crystal  symmetry  functional  result
Tl2Mo9S11  R-3  DFT (r2SCAN)  electron occupation of the 6s subshell per thallium atom 1.9; EF-referenced center of mass of the occupied Tl 6s partial DOS -5.03 eV; electron occupation of the 6p subshell per thallium atom 0.9; electron occupation of the 4d subshell per molybdenum atom 5.1; EF-referenced center of mass of the occupied Mo 4d partial DOS -2.67 eV; electron occupation of the 3p subshell per sulfur atom 4.5
orthorhombic AmCu2Ba2TlO7  Pmm2  r²SCAN+U  electron occupation of the 3d subshell per copper atom 9.3; EF-referenced center of mass of the occupied Cu 3d partial DOS -4.70 eV; electron occupation of the 6d subshell per americium atom 1.2; EF-referenced center of mass of the occupied Am 6d partial DOS -4.63 eV; electron occupation of the 5f subshell per americium atom 6.2; EF-referenced center of mass of the occupied Am 5f partial DOS -0.80 eV